DFT results

- CaInCl3 (Cmcm): HSE06 calculated largest eigenvalue gap in the neighborhood of the Fermi level 4.263 eV, calculated electronic gap between occupied and empty levels 4.263 eV
- Co6MgScTi4 (No. 139): rVV10 total magnetic moment per atom 0.3 μB per atom
- Se5Ti3 (No. 2): GFN1-xTB (tight binding) density of states within about 0.4 eV of the Fermi energy 2.499 states/eV per atom
- KPPb (No. 186), C on the P site (C(P)), 25% C-doped: r2SCAN cell parameter a 4.077 angstrom, lattice constant c 12.37 angstrom, average distance from the impurity site to the 3 nearest atoms 2.489 angstrom, ΔV/V (per-atom volumes) -5.506 %